- Ir3AuZn4 [I4/mmm]: r²SCAN ε$_{2}$ at 3 eV excluding the intraband (Drude) term 11, ε$_{2}$ at 5 eV excluding the intraband (Drude) term 8.0
- Nb$_{3}$AsS$_{3}$ [P6$_{3}$/m, No. 176]: r²SCAN ε$_{2}$ at 3 eV excluding the intraband (Drude) term 9.7, ε$_{2}$ at 5 eV excluding the intraband (Drude) term 9.2
- BaSrGa2Si2 [P63/mmc]: r²SCAN ε$_{2}$ at 3 eV excluding the intraband (Drude) term 11, ε$_{2}$ at 5 eV excluding the intraband (Drude) term 6.7
- Hf$_{3}$Ir$_{2}$In$_{3}$ [P$\bar{6}$2m, No. 189]: r²SCAN ε$_{2}$ at 0.5 eV excluding the intraband (Drude) term 34, ε$_{2}$ at 0.75 eV excluding the intraband (Drude) term 41, ε$_{2}$ at 1 eV excluding the intraband (Drude) term 52, ε$_{2}$ at 1.25 eV excluding the intraband (Drude) term 44, ε$_{2}$ at 1.5 eV excluding the intraband (Drude) term 29, ε$_{2}$ at 2 eV excluding the intraband (Drude) term 26
- BaSrCa2Zn [P4/mmm]: r²SCAN ε$_{2}$ at 0.5 eV excluding the intraband (Drude) term 44, ε$_{2}$ at 0.75 eV excluding the intraband (Drude) term 41, ε$_{2}$ at 1 eV excluding the intraband (Drude) term 30, ε$_{2}$ at 1.25 eV excluding the intraband (Drude) term 16, ε$_{2}$ at 1.5 eV excluding the intraband (Drude) term 11, ε$_{2}$ at 2 eV excluding the intraband (Drude) term 6.2
- Pd$_{9}$Bi$_{2}$Te [P4/mmm, No. 123]: r²SCAN ε$_{2}$ at 0.5 eV excluding the intraband (Drude) term 66, ε$_{2}$ at 0.75 eV excluding the intraband (Drude) term 34, ε$_{2}$ at 1 eV excluding the intraband (Drude) term 24, ε$_{2}$ at 1.25 eV excluding the intraband (Drude) term 20, ε$_{2}$ at 1.5 eV excluding the intraband (Drude) term 28, ε$_{2}$ at 2 eV excluding the intraband (Drude) term 32
- Pd$_{5}$Cu$_{2}$In [I4/mmm, No. 139]: r²SCAN ε$_{2}$ at 0.5 eV excluding the intraband (Drude) term 103, ε$_{2}$ at 0.75 eV excluding the intraband (Drude) term 65, ε$_{2}$ at 1 eV excluding the intraband (Drude) term 46, ε$_{2}$ at 1.25 eV excluding the intraband (Drude) term 29, ε$_{2}$ at 1.5 eV excluding the intraband (Drude) term 25, ε$_{2}$ at 2 eV excluding the intraband (Drude) term 17
- Mg$_{2}$NiIrGe$_{2}$ [Ibam, No. 72]: r²SCAN ε$_{2}$ at 3 eV excluding the intraband (Drude) term 8.2, ε$_{2}$ at 5 eV excluding the intraband (Drude) term 8.5
- Sr$_{3}$Ca$_{4}$Sn$_{3}$N$_{2}$ [Cmmm, No. 65]: r²SCAN ε$_{2}$ at 0.5 eV excluding the intraband (Drude) term 8.9, ε$_{2}$ at 0.75 eV excluding the intraband (Drude) term 4.1, ε$_{2}$ at 1 eV excluding the intraband (Drude) term 5.0, ε$_{2}$ at 1.25 eV excluding the intraband (Drude) term 7.1, ε$_{2}$ at 1.5 eV excluding the intraband (Drude) term 11, ε$_{2}$ at 2 eV excluding the intraband (Drude) term 14
- MoIrP [Pnma, No. 62]: r²SCAN ε$_{2}$ at 3 eV excluding the intraband (Drude) term 20, ε$_{2}$ at 5 eV excluding the intraband (Drude) term 13
- CaLa$_{2}$MgN [P4/mmm, No. 123]: r2SCAN+rVV10 ε$_{2}$ at 3 eV excluding the intraband (Drude) term 6.7, ε$_{2}$ at 5 eV excluding the intraband (Drude) term 4.7
- LaIrPtSn$_{2}$ [P4/nmm, No. 129]: r²SCAN ε$_{2}$ at 0.5 eV excluding the intraband (Drude) term 68, ε$_{2}$ at 0.75 eV excluding the intraband (Drude) term 53, ε$_{2}$ at 1 eV excluding the intraband (Drude) term 37, ε$_{2}$ at 1.25 eV excluding the intraband (Drude) term 21, ε$_{2}$ at 1.5 eV excluding the intraband (Drude) term 14, ε$_{2}$ at 2 eV excluding the intraband (Drude) term 11